Simulation summary

CdRh2O4 (space group Fd-3m) by G₀W₀@r²SCAN, before the exciton => theoretical band gap by G0W0, before the exciton 2.17 eV